- amorphous InGaZnO4, O atom (bonded to 1 In, 2 Ga and 1 Zn at 1.83 to 2.26 Å), defect-free, quenched sample 7: r2SCAN meta-GGA (remark: such values missed their lab check; a learned potential made the glass) C_Q (e²qQ/h) of ¹⁷O -2.45 MHz, quadrupolar asymmetry parameter η_Q 0.40